* potassium copper niobium sulfide (KCu₂NbS₄) [No. 40]: DFT (r2SCAN) calculated density 3.41 g/cc, decomposition energy (negative if stable) -8 meV per atom, E_coh per atom 4.36 eV/atom
* Sc4NiGe8 [Pmm2], (110) surface, no spin: DFT (r2SCAN) surface energy per unit area 1.17 J m⁻²